Crystal, Space group, Method, Resistivity times mean free path along worst axis [×10⁻¹⁶ Ω m²]
Y4RuTe3, Cmmm, r2SCAN+rVV10, 38.6
ZrNbNiP, P21/m, r2SCAN meta-GGA, 28.3
Sc2PtZn3, Fmmm, r2SCAN meta-GGA, 25.1
D0c Pt3Al, -, r2SCAN meta-GGA, 15.3
Pt9Sn2Sb, P4/mmm, r2SCAN meta-GGA, 41.4
Pd6PtGe2, R-3m, r2SCAN meta-GGA, 26.9
SrRhAl3, P4/nmm, r2SCAN meta-GGA, 36.3
Mg3Ga3Sn, Cmmm, r2SCAN meta-GGA, 20.1
Sr2Pd6InSi, C2/m, r2SCAN meta-GGA, 32.2
Zr2CoCuGe2, P3m1, r2SCAN meta-GGA, 247
PdAu2Zn, I4/mmm, r2SCAN meta-GGA, 12.6
Ag3Zn4In, Pmma, r2SCAN meta-GGA, 11.8